First-principles data

| formula | space group | method | remark | harmonic mean of the directional hole effective masses [m_e] |
|---|---|---|---|---|
| triclinic BiS₁₂Sb₅Sc₂ | P1 | r²SCAN | doubtful | 0.846 |